Simulation summary

corundum (Al₂O₃), Na at the Al position (Na_Al), charge 0, spin 1, about C1 symmetry, nucleus: Al with 6 O at 1.78 to 2.03 Å, 1.96 Å from the atom with the most spin, mean of 2 alike by HSE06 hybrid DFT (remark: the isotropic part lacks core polarization) → ²⁷Al isotropic hyperfine coupling constant -7.68 MHz, b(²⁷Al) = (A_∥ − A_iso)/2 0.45 MHz
wurtzite AlN (P6₃mc), N–N defect pair (Nᵢ–Nᵢ), charge +1, spin 1/2, about C1 symmetry, nucleus: Al with 4 N at 1.85 to 1.88 Å, 2.91 Å from the atom with the most spin by HSE06 hybrid DFT (remark: the isotropic part lacks core polarization) → ²⁷Al isotropic hyperfine coupling constant 17.0 MHz, b(²⁷Al) = (A_∥ − A_iso)/2 2.16 MHz
HfSiO₄ (I4₁/amd), Si–Al defect pair (Si_Hf–Al_Si), charge 0, spin 1/2, about C1 symmetry, nucleus: Al with 4 O at 1.73 to 1.87 Å, part of the defect, 1.87 Å from the atom with the most spin by PBEsol on HSE06 geometries (remark: a lower, rearranged state exists; the isotropic part lacks core polarization) → ²⁷Al isotropic hyperfine coupling constant -10.0 MHz, b(²⁷Al) = (A_∥ − A_iso)/2 0.80 MHz
alpha-quartz SiO2 (P3221), Al on Si's site next to interstitial K, charge +1, spin 1/2, about C1 symmetry, nucleus: Al with 4 O at 1.68 to 1.79 Å, part of the defect, 1.79 Å from the atom with the most spin by DD-PBE0 on HSE06 geometries (remark: HSE06, which gave the structure, may spread the hole too far; the isotropic part lacks core polarization) → ²⁷Al isotropic hyperfine coupling constant -32.8 MHz, b(²⁷Al) = (A_∥ − A_iso)/2 -0.59 MHz